Calculations on copper aluminate (Fd3̄m) (uniaxial [111] strain of +0.5%) with PBEsol yield a net magnetization of 0.1 Bohr magnetons per atom.